Calculated properties

Q: What does TPSS give for Si4CGe3 (Amm2)?
A: The density of states within about 0.4 eV of the Fermi level is 0.140 states/eV per atom.